Computed values

formula; space group; system; theory; remark; result
Ba₆Ni₅O₁₅; R32, No. 155; Ag incorporated on the Ni sublattice (site 2 of 3), substituted fraction x = 1/5; PBE0; -; "calculated energy separation between the highest filled and lowest empty states 2.504 eV; net spin magnetization integrated over the cell 5 μ_B; maximum atom-resolved spin moment 1.937 μ_B"
In₂SbBi; I4̄2d, No. 122; -; HSE06 hybrid DFT; -; calculated energy separation between the highest filled and lowest empty states 0.069 eV
SrRuOsO₆; P312, No. 149; N incorporated on the O sublattice, 16.7% N substitution; r2SCAN meta-GGA; doubtful; calculated energy separation between the highest filled and lowest empty states 0.140 eV
hexagonal WSi2; P6222; Na substituting for W, 1 in 9; r2SCAN+rVV10; -; calculated energy separation between the highest filled and lowest empty states 0.000 eV
2H-MoSe2; P63/mmc; Li substituting for Mo, 1 in 8; rVV10; doubtful: the moment doesn't fit the electron count, so bands are partly filled on this k-mesh; calculated energy separation between the highest filled and lowest empty states 0.000 eV
ordered Ga₀.₂Al₀.₈As₀.₂Sb₀.₈; R3m, No. 160; Si incorporated on the Sb sublattice (site 3 of 4), substituted fraction x = 1/28; DFT-LDA; -; calculated energy separation between the highest filled and lowest empty states 0.000 eV
tungsten(IV) selenide; P6̄m2, No. 187; neutral W-site vacancy (site 3 of 3), 36-atom host supercell; r2SCAN meta-GGA; -; calculated energy separation between the highest filled and lowest empty states 0.000 eV
InPb₂I₅; Fmmm, No. 69; neutral I self-interstitial, 32-atom host supercell; vdW-DF3-opt1; -; calculated energy separation between the highest filled and lowest empty states 0.000 eV
BaInSb; Pnma, No. 62; Bi incorporated on the Sb sublattice, substituted fraction x = 1/8; PBE0; -; calculated energy separation between the highest filled and lowest empty states 0.000 eV
ordered Ga₀.₅Al₀.₅Sb; P4̄m2, No. 115; neutral Sb-site vacancy (next to 2 Al and 2 Ga), 48-atom host supercell; mTASK; -; calculated energy separation between the highest filled and lowest empty states 0.000 eV
K₂Mn₃S₄; P2/c, No. 13; neutral K self-interstitial, 36-atom host supercell; DFT-LDA; not the ground state; calculated energy separation between the highest filled and lowest empty states 0.000 eV
Mg2Si; Fm-3m; Cl substituting for Si, 1 in 16; MS-PBEl; -; calculated energy separation between the highest filled and lowest empty states 0.000 eV
RuOsSe₄; P2/m, No. 10; neutral Ru-site vacancy, 24-atom host supercell; WC; -; calculated energy separation between the highest filled and lowest empty states 0.000 eV
ordered Ga₀.₅Al₀.₅P₀.₇₅As₀.₂₅; Pm, No. 6; neutral P-site vacancy (site 3 of 3), 32-atom host supercell; HSE06 hybrid DFT; -; calculated energy separation between the highest filled and lowest empty states 0.000 eV
InCdGaF₆; P312, No. 149; O incorporated on the F sublattice, substituted fraction x = 1/18; HSE06 hybrid DFT; -; "calculated energy separation between the highest filled and lowest empty states 1.587 eV; net spin magnetization integrated over the cell 1 μ_B"
In2NP; P3m1; neutral H interstitial, 36-atom cell; WC; -; calculated energy separation between the highest filled and lowest empty states 0.000 eV
La₃NiInS₇; P6₃, No. 173; -; GGA-PBEsol; not the ground state; calculated energy separation between the highest filled and lowest empty states 0.390 eV
ordered Cd₀.₅Hg₀.₂₅Zn₀.₂₅Te; R3m, No. 160; Bi incorporated on the Te sublattice (next to 1 Cd and 3 Hg), substituted fraction x = 1/16; BEEF-vdW; doubtful: the moment doesn't fit the electron count, so bands are partly filled on this k-mesh; calculated energy separation between the highest filled and lowest empty states 0.000 eV
YScN₂; Cmmm, No. 65; -; GGA-PBEsol; -; calculated energy separation between the highest filled and lowest empty states 0.000 eV
Ga₂SnTe; I4̄2d, No. 122; Cd incorporated on the Ga sublattice, 25% Cd substitution; r2SCAN meta-GGA; -; calculated energy separation between the highest filled and lowest empty states 0.000 eV
ordered Sn₀.₀₆₂₅Si₀.₄₃₇₅Ge₀.₅; P4̄m2, No. 115; Pb incorporated on the Si sublattice (site 3 of 4), substituted fraction x = 1/14; GGA-PBEsol; -; calculated energy separation between the highest filled and lowest empty states 0.062 eV
CrSbSe3; Pnma; Ni substituting for Cr, 1 in 8; GGA-PBEsol; -; calculated energy separation between the highest filled and lowest empty states 0.000 eV
ordered Sn₀.₃₁₂₅Ge₀.₆₈₇₅; Pm, No. 6; In incorporated on the Sn sublattice (site 5 of 5), substituted fraction x = 1/10; r2SCAN meta-GGA; -; calculated energy separation between the highest filled and lowest empty states 0.000 eV
AgIn3P2Se2; P-4m2; -; GGA-PBEsol; -; calculated energy separation between the highest filled and lowest empty states 0.000 eV